GGA-PBEsol gives 1T-platinum ditelluride a ρ(300 K) for 8 nm × 8 nm wire of 38.6 uOhm cm.
anisotropic Eliashberg theory in PBEsol gives SrCaHg4 (space group P6/mmm) a Tc (aniso. Eliashberg) of 0.8 K.
r²SCAN gives AgGaSiSe4 (space group I-4) an enthalpy of formation of -0.5 eV atom⁻¹.
phonons alone in PBEsol, at 300 K predicts that Sr2MgPt2 (space group Immm) has an electron MFP at 300 K of 15.3 nm.
GGA-PBEsol predicts that Na2Pt2B (space group P4/mbm) has an enthalpy of formation of -0.3 eV atom⁻¹.
r²SCAN predicts that InNbS2 (space group P-6m2) has a ρ(300 K) of 71 uOhm cm.
r2SCAN+rVV10 gives La3AsBr3 (space group Pm-3m) (remark: the magnetic order is undecided) a magnetization M of 0.0 μ_B/atom.
r²SCAN predicts that NaLi2Br3 (space group Cmc21) has an ε∞ of 2.51, a lowest zone-center optical phonon frequency of 40 cm^-1, a highest Γ-point phonon frequency including LO–TO splitting of 363 cm^-1 and an average polar-mode frequency ⟨ω⟩ of 177 cm^-1.
HSE predicts that lead molybdate (PbMoO4) (space group P4/nbm) has a computed Eg^dir of 3.03 eV.
HSE gives Tl2Si2O7 (space group C2/m) a V/N of 13 Å^3/atom.
time-dependent LDA predicts that MgBe2Cl6 (space group C2) has a main EELS peak energy (TDDFT) of 20.7 eV.
GGA-PBEsol gives LiCuP (space group I4/mmm) a V/N of 17 Å^3/atom.
r2SCAN+U gives rutile CrO2 (space group P42/mnm) a volumetric specific heat at 298 K from r2SCAN+U harmonic phonons of 3.10 MJ/(m³·K).
r²SCAN predicts that ZrSn(BO3)2 (space group R-3) has a calculated density of 4.48 g/cm3, a formation energy with respect to competing phases of 81 meV/atom and an atomisation energy per atom of 6.46 eV atom⁻¹.
rev-vdW-DF2 predicts that BiIrTe (space group P213) has an enthalpy of formation of -0.2 eV atom⁻¹.
HSE predicts that BaPbTi2O6 (space group I4mm) has a computed Eg^dir of 3.65 eV.